Computed values

monoclinic IGZO in P2/m, O–H defect pair (O_{i}–H_{i}), Ga/Zn order: rows, defect charge: +1, site: O, coordination: 1 × Ga at 1.94 Å, 3 × In at 2.21–2.23 Å
functional: r2SCAN meta-GGA
remark: such values missed their lab check, which had only other elements
Ga 2p initial-state CLS (binding-energy scale, perfect-crystal reference) of one atom at a distance of 1.8 Å from the defect centre: 0.59 eV
In 3d initial-state CLS (binding-energy scale, perfect-crystal reference) of one atom at a distance of 2.6 Å from the defect centre: 0.42 eV
Ga 2p initial-state CLS (binding-energy scale, perfect-crystal reference) of one atom at a distance of 2.9 Å from the defect centre: 0.60 eV
In 3d initial-state CLS (binding-energy scale, perfect-crystal reference) of one atom at a distance of 3.0 Å from the defect centre: 0.21 eV
In 3d initial-state CLS (binding-energy scale, perfect-crystal reference) of one atom at a distance of 3.2 Å from the defect centre: 0.26 eV
Zn 2p initial-state CLS (binding-energy scale, perfect-crystal reference) of one atom at a distance of 3.2 Å from the defect centre: 0.64 eV

monoclinic gallium(III) oxide, O–O defect pair (O_{i}–O_{i}), net charge 0, at the O lattice position having 3 Ga atoms 1.84 to 1.94 Å away
functional: r2SCAN meta-GGA
remark: such values missed their lab check, which had only other elements
Ga 2p initial-state CLS (binding-energy scale, perfect-crystal reference) of one atom at a distance of 2.0 Å from the defect centre: -0.17 eV
initial-state Ga 2p core-level shift (CLS) in binding energy vs. pristine bulk, mean over 2 atoms 2.4 Å from the defect centre: 0.12 eV
Ga 2p initial-state CLS (binding-energy scale, perfect-crystal reference) of one atom at a distance of 3.7 Å from the defect centre: -0.10 eV
initial-state Ga 2p core-level binding-energy shift relative to the perfect crystal (single atom 3.8 Å from the defect center, lower value of the 2 inequivalent sites at that distance): -0.09 eV
Ga 2p BE(defective) − BE(pristine), initial state only, single atom, higher-valued of 2 kinds of site at 3.8 Å from the defect centre: 0.13 eV
Ga 2p initial-state CLS (binding-energy scale, perfect-crystal reference) of one atom at a distance of 3.9 Å from the defect centre: 0.11 eV

gallium nitride, N–Al defect pair (N_{i}–Al_{Ga}), charge state -1
functional: r2SCAN meta-GGA
remark: such values missed their lab check, which had only other elements
Ga 2p initial-state CLS (binding-energy scale, perfect-crystal reference) of one atom at a distance of 2.4 Å from the defect centre: -0.74 eV
Ga 2p initial-state CLS (binding-energy scale, perfect-crystal reference) of one atom at a distance of 2.6 Å from the defect centre: -0.76 eV
Ga 2p initial-state CLS (binding-energy scale, perfect-crystal reference) of one atom at a distance of 2.8 Å from the defect centre: -0.60 eV
initial-state Ga 2p core-level binding-energy shift relative to the perfect crystal (single atom 3.0 Å from the defect center, lower value of the 2 inequivalent sites at that distance): -0.50 eV
Ga 2p BE(defective) − BE(pristine), initial state only, single atom, higher-valued of 2 kinds of site at 3.0 Å from the defect centre: -0.33 eV
Ga 2p initial-state CLS (binding-energy scale, perfect-crystal reference) of one atom at a distance of 3.3 Å from the defect centre: -0.43 eV

zinc-blende GaAs in F-43m, F on As's site, charge 0
functional: r2SCAN meta-GGA
remark: such values missed their lab check, which had only other elements; one k-point can split like atoms by about 0.3 eV
initial-state Ga 2p core-level shift (CLS) in binding energy vs. pristine bulk, mean over 2 atoms 2.2 Å from the defect centre: 0.59 eV
initial-state Ga 2p core-level shift (CLS) in binding energy vs. pristine bulk, mean over 2 atoms 2.5 Å from the defect centre: 0.30 eV
initial-state Ga 2p core-level shift (CLS) in binding energy vs. pristine bulk, mean over 2 atoms 4.2 Å from the defect centre: -0.01 eV
initial-state Ga 2p core-level shift (CLS) in binding energy vs. pristine bulk, mean over 2 atoms 5.3 Å from the defect centre: -0.19 eV